DFT results

crystal & functional & d(I_ads–Al_surf), shortest [Å] & maximum Al–C bond distance in the adsorbate [Å] & longest C–C bond in the adsorbed species [Å] & d_Al–I of the adsorbed species [Å] \\
\hline
Al(C$_2$H$_5$)$_3$I* on Al-terminated D0₂₃ (tI16) ZrAl$_3$(110) & rev-vdW-DF2 & 2.87 & 1.99 & 1.54 & 3.00 \\